| Compound | Symmetry | Case | experimental value | Method | Remark | Result |
|---|---|---|---|---|---|---|
| Sb4 Se3 Te3 | - | Bi-for-Te substitution (site 2 of 3) in a sheet, x_Bi = 16.7% | - | hybrid DFT (HSE06) | doubtful | work function 4.88 eV |
| Ge2 Hf3 Si2 Ti1 | Fmmm | - | - | DFT (PBE) | - | density of states within about 0.4 eV of the Fermi level 0.531 states/eV per atom |
| O8 Pb1 Sn3 | Cmmm | - | - | r²SCAN+rVV10 | - | volume 12.5 Å³/atom |
| Mo2 S2 Se6 Sn1 Ta1 | P-6m2 | - | - | PBE+D3(BJ) | - | density of states within about 0.4 eV of the Fermi level 0.351 states/eV per atom; energy of mixing from TaMo2SnS8 and TaMo2SnSe8 in the P-6m2 structure 12.17 meV/atom |
| Ag4 In5 Sn3 | Cm | - | - | SCAN | doubtful: it includes the strain energy of another functional's geometry | formation energy 0.01 eV/atom |
| Ge11 Si1 | P3m1 | Ga-for-Ge substitution (site 9 of 11), x_Ga = 9.09% | - | DFT (r2SCAN) | - | computed gap between filled and empty levels 0.000 eV |
| Cd1 Hg1 Se1 Te1 | Pmm2 | neutral Se vacancy, 32-atom simulation cell | - | DFT (r2SCAN) | - | computed widest gap near the Fermi level 0.868 eV; computed gap between filled and empty levels 0.868 eV |
| Al10 Mo1 W1 | P312 | Zn-for-Al substitution (site 1 of 5), x_Zn = 3.33% | - | DFT (r2SCAN) | - | density of states within about 0.4 eV of the Fermi level 0.188 states/eV per atom |
| In2Ga2Te3S | R3m | - | - | PBE+D3(BJ) | - | volume 30.1 Å³/atom |
| theta-Al2O3 | C2/m | (110) surface, 11.4 Å film | - | DFT (PBE) | - | mean distance to the nearest neighbour 1.781 Å; distance between the film's outermost nuclei 10.91 Å; shortest distance between two atoms 1.738 Å |
| B1 N1 | P-6m2 | free-standing 2D crystal, layer count 3 | - | DFT (LDA) | - | ionization potential 6.06 eV |
| Ag(110) slab | - | slab thickness = 7.1 Å | work function 4.52 eV (single crystal, (110) face, photoelectric) | revPBE+D3(BJ) | - | work function 4.00 eV |
| CdZnGe2O6 | R3 | neutral Ge vacancy (site 1 of 2), 40-atom cell | - | DFT (PBE) | - | net spin moment of the cell 4 μB; largest spin moment on one atom 0.322 μB |
| Co1 Sc1 Te1 | P-43m | neutral Co on the Sc site (4-fold site), 24-atom simulation cell | - | DFT (PBEsol) | - | mean outward shift of the defect site's first shell of neighbours -0.068 Å; largest shift of a host atom 0.217 Å |
| CaMg3F8 | Pm-3m | - | - | DFT (PBE) | - | static dielectric constant 13.2 |
| Ga1 Sb1 | - | - | bulk modulus 57.92 GPa | DFT (PBE) | - | bulk modulus 46 GPa |
| Mo1 Nb1 S4 | Cm | free-standing 2D crystal, layer count 3 | - | DFT (r2SCAN) | - | work function 6.25 eV |
| Se4 Te1 Zn5 | Cm | Bi-for-Zn substitution (site 3 of 5), 1/15 substitution | - | r²SCAN+D3(BJ) | - | computed widest gap near the Fermi level 0.408 eV; computed gap between filled and empty levels 0.000 eV |
| O2 Si1 | Pna2_1 | - | O2 Si1 (amorphous, quartz glass): density 2210 kg/m³, or 2.21 g/cm³ (293 K) | DFT (PBEsol) | - | lattice constant a 5.091 Å; lattice constant b 7.037 Å; lattice constant c 5.038 Å; density 2.211 g/cm³; mean distance to the nearest neighbour 1.620 Å; shortest distance between two atoms 1.620 Å |
| Cu1 Li1 Sn2(11-20) slab | P-3m1 | slab thickness = 8.5 Å | - | DFT (PBE) | - | density of states within about 0.2 eV of the Fermi level 0.395 states/eV per atom |
| Nb1 Ni1 Si1(110) slab | F-43m | slab thickness = 10.0 Å | - | PET-OMat-S (machine-learned potential) | - | surface energy 1.80 J/m2 |
| Ge1 Se2 Sn1 | P2_1/m | free-standing 2D crystal, 1-layer slab | - | DFT (LDA) | - | electron affinity 4.07 eV |
| low-temperature LaIr2Si2(100) slab | - | slab thickness = 6.2 Å | - | DFT (PBE) | - | surface energy 1.74 J/m2 |
| Cd1 Hg1 Te3 Zn1(100) slab | Imm2 | slab thickness = 4.5 Å | - | HSE06@PBE | - | ionization potential 5.59 eV |